Simulation summary

Crystal & Symmetry & System & Theory & Result \\
\hline
ordered In$_{0.4}$Ga$_{0.6}$N & R3m, No. 160 & neutral N vacancy (V$_\text{N}$) (site 5 of 5), 30-atom supercell, referenced to the pure elements & PET-OMat-S (machine-learned potential) & formation energy 2.6 eV \\
Ga$_{5}$InAs$_{6}$(010) slab & Cm, No. 8 & t$_{film}$ = 12.2 Å & DFT-PBEsol & computed E$_{gap}$ 0.8 eV \\